Computed values

Si2CGe (R3m), neutral Ge-on-C antisite, under +0.5% of biaxial strain in the (0001) plane (on the ordered crystal's own axes), 28-atom cell by PBE => DOS near EF (about ±0.4 eV) 0.193 states/eV per atom
Mn3Ge (P63/mmc) by PET-OMat-S (machine-learned potential) => V/N 11.6 Å^3/atom
Mg2ZnO3 (C2/m) by MACE-MPA-0 (machine-learned potential) => E_f -2.37 eV/atom
α-TiBr3 by PBE+D3(BJ) => E_f -1.44 eV/atom [lab value: formation enthalpy -546.4 kJ/mol (298 K)]
K2AgVS4 (Fddd) by PBE => effective mass of electrons 3.73 m₀
PdSeS (100) (Pca21), d_slab = 11.6 Å by PBEsol (remark: doubtful) => DOS near EF (about ±0.2 eV) 0.226 states/eV per atom
ZrSi2N4 (Imma) by r2SCAN => calculated band gap 0.65 eV
SnSSe (C2/m) by PBE+D3(BJ) => average spacing between adjacent layers 5.915 angstrom
InAlO3 (C2/m), neutral oxygen vacancy (V_O) (site 1 of 3), calculated in a cell of 30 atoms by HSE06@PBE => calculated widest DOS gap near the Fermi level EF 3.200 eV, calculated HOMO-LUMO energy gap ΔEHL 3.200 eV
BiVN2F2 (Cmmm) by PBE => DOS near EF (about ±0.2 eV) 0.372 states/eV per atom, spin polarization near the Fermi level 18.67 %, largest on-site spin moment 0.859 μ_B
SiC (I-4m2), neutral silicon vacancy (V_Si), +1% biaxial (001) strain, 32-atom supercell, Si-rich conditions by PBE => formation enthalpy 7.57 eV
MnFe2Ni9 (0001) (P-3m1), d_slab = 6.1 Å by PBEsol => mean nearest-neighbor separation 2.443 angstrom, distance between the top and bottom atomic planes of the slab 3.975 angstrom, smallest interatomic separation 2.442 angstrom